DFT results

* In1 Sc2 Se1 (space group P63/mmc, #194): GGA-PBEsol B0 76 GPa
* La1 Ni3 Pt2 (space group P6/mmm, #191): GGA-PBEsol B0 171 GPa